Simulation summary

When the recoil ejection of SiF2 from the surface of α-quartz SiO2(0001) with 9.7 F per nm² (SiF$_{2}$ recoiling as a unit along the outward normal, bound to the surface by 2 Si–O bonds, its Si initially 1.29 Å below the uppermost atom, 1.44 nm² supercell at 0 K) is calculated with r2SCAN molecular dynamics (remark: not checked against measurements; may be off, as the trajectory didn't conserve energy well), the kinetic energy left in the outward centre-of-mass motion of SiF$_{2}$O once free of the surface, estimated for a recoil of 17.83 eV is 0.08 eV.